{"formula": "silver aluminium selenide", "sg": "P-4m2", "case": "(001) biaxial strain, ε = +3%", "lab value": "unstrained AgAlSe2 (chalcopyrite, I-42d): refractive index = 2.47", "xc": "HSEsol", "onset of strong absorption (10 per μm) [eV]": 3.268, "reflectance at 589 nm [%]": 20.04, "refractive index at 589 nm": 2.615, "extinction coefficient at 589 nm": 0.119, "refractive index at 193 nm": 2.500, "extinction coefficient at 193 nm": 1.644}